Computed values

Task: estimate the r2SCAN meta-GGA result for the Σ7 (321)[-111] symmetric tilt grain boundary in fcc Rh.
Answer: largest cavity radius, center to nearest nucleus 2.13 Å

Task: estimate the r2SCAN meta-GGA result for the Σ33 (714)[11-2] STGB in CsCl-type IrAl.
Answer: largest cavity radius, center to nearest nucleus 2.22 Å

Task: estimate the r2SCAN meta-GGA result for the Σ41 (338)[1-10] symmetric tilt grain boundary in bcc W.
Answer: largest cavity radius, center to nearest nucleus 2.21 Å

Task: estimate the r2SCAN meta-GGA result for the asymmetric 52.2° grain boundary (5 -11 3)/(-5 -9 7) (Σ31) in fcc Ir.
Answer: radius of the largest sphere containing no nuclei 2.25 Å